Computed values

Crystal	Space group	Case	Method	Remark	Result
alpha-TiCl3	R-3	sheet, 1 layer	LDA	-	density of states within about 0.2 eV of the Fermi energy 0.613 states/eV per atom; spin polarisation of the electronic states near the Fermi level 97.23 %; largest atomic spin magnetic moment 0.990 μ_B
FeB-type TiSi	-	(001) surface, 9.9 Å thick	WC	-	density of states within about 0.2 eV of the Fermi energy 0.838 states/eV per atom
tetragonal RhIr<sub>3</sub>	I4/mmm	(100) surface, 5.7 Å thick	PBE	-	density of states within about 0.2 eV of the Fermi energy 1.298 states/eV per atom
face-centered cubic Ir	-	(111) surface, 8.9 Å thick	BLYP	-	density of states within about 0.2 eV of the Fermi energy 1.086 states/eV per atom
rhombohedral TaS<sub>2</sub>	R-3m	two-dimensional structure, 2-layer	LDA	-	density of states within about 0.2 eV of the Fermi energy 0.496 states/eV per atom
orthorhombic WTe<sub>2</sub>	Pmn2<sub>1</sub>	two-dimensional structure, 1L	LDA	-	density of states within about 0.2 eV of the Fermi energy 0.163 states/eV per atom
tetragonal Al<sub>2</sub>Co	I4/mmm	(001) surface, 8.3 Å thick	WC	-	density of states within about 0.2 eV of the Fermi energy 1.076 states/eV per atom
hexagonal TiS<sub>2</sub>	P6<sub>3</sub>/mmc	-	LDA	doubtful	density of states within about 0.2 eV of the Fermi energy 0.330 states/eV per atom
orthorhombic NiGe	-	-	PBEsol	-	density of states within about 0.2 eV of the Fermi energy 0.326 states/eV per atom
monoclinic Ti<sub>2</sub>BC	P2<sub>1</sub>/m	(100) surface, 8.7 Å thick	PBE	-	density of states within about 0.2 eV of the Fermi energy 0.354 states/eV per atom
AlCuCo<sub>2</sub>	-	slab model of the (001) surface, ~8 Å thick, indexed on the ordered crystal's axes	WC	-	density of states within about 0.2 eV of the Fermi energy 1.026 states/eV per atom; spin polarisation of the electronic states near the Fermi level -47.26 %; largest atomic spin magnetic moment 1.360 μ_B
Ni2GeSi	Pmn21	(100) surface, 10.1 Å film	PBEsol	-	density of states within about 0.2 eV of the Fermi energy 0.378 states/eV per atom
Ti3GaAl2	-	(001) film, about 14 Å thick ({101} on the underlying tetragonal axes)	rSCAN	-	density of states within about 0.2 eV of the Fermi energy 0.975 states/eV per atom
TiBi2AlO6	R-3	(11-20) surface, 8.3 Å film	LDA	-	density of states within about 0.2 eV of the Fermi energy 0.156 states/eV per atom
MnP-type PtSi	-	(001) surface, 12.0 Å thick	r²SCAN	-	density of states within about 0.2 eV of the Fermi energy 0.277 states/eV per atom
hexagonal CuIr	P-6m2	-	PBEsol	-	density of states within about 0.2 eV of the Fermi energy 1.190 states/eV per atom; avg. Fermi velocity v<sub>F</sub> 3.002 10⁵ m/s; Hill-averaged shear modulus G<sub>H</sub> 95.69 GPa; Young's modulus (Voigt–Reuss–Hill average) 256.4 GPa; elastic tensor component C<sub>11</sub> 468.7 GPa; elastic tensor component C<sub>12</sub> 227.4 GPa
hexagonal CrSi	P6<sub>3</sub>/mmc	(11-20) surface, 4.2 Å thick	PBE	doubtful	density of states within about 0.2 eV of the Fermi energy 0.377 states/eV per atom; spin polarisation of the electronic states near the Fermi level 7.07 %
rutile MoO<sub>2</sub>	-	(001) surface, 6.3 Å thick	PBEsol	-	density of states within about 0.2 eV of the Fermi energy 0.322 states/eV per atom
rhombohedral AlMg	R-3m	-	PBEsol	-	density of states within about 0.2 eV of the Fermi energy 0.415 states/eV per atom; avg. Fermi velocity v<sub>F</sub> 11.84 10⁵ m/s
lautite (CuAsS)	-	(010) surface, 7.7 Å thick	PBE	-	density of states within about 0.2 eV of the Fermi energy 0.320 states/eV per atom
C54 TiSi<sub>2</sub>	Fddd	(100) surface, 5.9 Å thick	LDA	-	density of states within about 0.2 eV of the Fermi energy 0.709 states/eV per atom
cubic PdSe<sub>2</sub>	-	(001) surface, 12.4 Å thick	optB86b-vdW	doubtful	density of states within about 0.2 eV of the Fermi energy 0.478 states/eV per atom
tetragonal AlZnV<sub>2</sub>	P4/mmm	-	PW91	-	density of states within about 0.2 eV of the Fermi energy 0.722 states/eV per atom
B2 TiRu	-	(110) surface, 12.9 Å thick	BLYP	-	density of states within about 0.2 eV of the Fermi energy 0.639 states/eV per atom
tetragonal WZrTe<sub>8</sub>	P422	(100) surface, 13.2 Å thick	PBE	-	density of states within about 0.2 eV of the Fermi energy 0.578 states/eV per atom
SnGe	-	(100) film, about 11 Å thick, with Si for the outermost Sn	r²SCAN	-	density of states within about 0.2 eV of the Fermi energy 0.409 states/eV per atom
tetragonal GaIn<sub>2</sub>NSb<sub>2</sub>	I-4m2	(100) surface, 4.1 Å thick	PBEsol	doubtful	density of states within about 0.2 eV of the Fermi energy 0.093 states/eV per atom
tetragonal CdCo<sub>2</sub>Si	P4/mmm	(110) surface, 5.9 Å thick	PBEsol	-	density of states within about 0.2 eV of the Fermi energy 1.226 states/eV per atom
Zr4CoAu	I422	(100) surface, 10.0 Å film	PBE	-	density of states within about 0.2 eV of the Fermi energy 1.396 states/eV per atom
Sn2CSi	P3m1	(11-20) surface, 5.9 Å film	PBE	-	density of states within about 0.2 eV of the Fermi energy 0.542 states/eV per atom
hcp Ag	-	(0001) surface, 4.7 Å thick	LDA	-	density of states within about 0.2 eV of the Fermi energy 0.303 states/eV per atom
tetragonal WSi2	I4/mmm	(110) surface, 4.6 Å film	PBE	-	density of states within about 0.2 eV of the Fermi energy 0.783 states/eV per atom